Task: estimate the HSE result for Si2Te2I [P-1].
Answer: calculated minimum direct band gap 2.36 eV, calculated band gap with SOC 1.87 eV and calculated E_g^dir (with SOC) 2.28 eV